When Cd_In in MnIn₂TeO₈ [Cmmm] (substituted fraction x = 1/4) is calculated with r²SCAN+rVV10, the substitution energy is 3.10 eV. When the (110) surface of La3GaO [C2/m] (12.4 Å film) is calculated with DFT (r2SCAN), the workfunction is 2.37 eV. When a Sc₅SiSe₄(100) slab [I4/m] (12.8 Å thick film) is calculated with DFT-PBEsol, the surface energy γ is 0.98 J/m^2. We ran DFT (r2SCAN) on a Ga₄CoRu₂Sc(112̄0) slab [R3̄m] (4.2 Å thick film) and found that its workfunction is 3.96 eV.